Simulation summary

According to DFT-r2SCAN, low-temperature phase MnBi (#194) has a stiffness matrix element C11 of 86.9 GPa, a stiffness matrix element C12 of 43.2 GPa, a stiffness matrix element C13 of 34.8 GPa, a stiffness matrix element C33 of 57.9 GPa and a stiffness matrix element C44 of 38.2 GPa.